{"formula": "H-terminated Si(110) (apart from the reaction site)", "case": "band of the antisymmetric Sn-Cl stretch of Cl bonded to Sn (2 modes per cell) at the reacting site after the step SnCl4(g) → SnCl3* + Cl* (at two bonded surface atoms (bare Si and bare Si)), 1.3 nm² cell", "xc": "rev-vdW-DF2", "remark": "the product may have lower forms", "harmonic wavenumber (intensity-weighted mean) [cm-1]": 333}
{"formula": "amorphous SiO₂ with a surface OH density of 4.1 nm⁻²", "case": "band of the O-H stretch of hydrogen-bonded OH bonded to Si (the higher in wavenumber of 2 such; one mode per cell) at the reacting site after the step O-H* + O-Hf(OH)3* → (O)2Hf(OH)2* + H2O (earlier: HfCl4 binds at O-H and loses Cl as HCl, then H2O replaces the grafted group's Cl with OH, releasing HCl (three times)), 1.5 nm² cell", "xc": "r2SCAN+rVV10", "remark": "such values missed their lab check in r2SCAN+rVV10; one small patch, and a learned potential made the glass; the product may have lower forms", "harmonic wavenumber [cm-1]": 3422, "harmonic wavenumber with D in place of H [cm-1]": 2498}
{"formula": "clean (001) surface of Si₀.₇₅Ge₀.₂₅, 2×1-reconstructed", "case": "band of the symmetric As-H stretch of AsH2 bonded to Si (one mode per cell) at the reacting site after the step AsH3(g) → AsH2* + H* (at the two atoms of one dimer (bare Si and bare Si)), 2.4 nm² cell", "xc": "GGA-PBEsol", "remark": "the product may have lower forms", "harmonic wavenumber [cm-1]": 2053}
{"formula": "cubic O₃Sc₂", "case": "Hᵢ–Va_Sc, charge 0, C1 symmetry, local vibrational mode: the 3rd highest of 4, mainly a stretch of O-O", "xc": "PBEsol at r2SCAN's lattice", "remark": "its lab check passed, but had no case like this", "harmonic wavenumber [cm-1]": 829}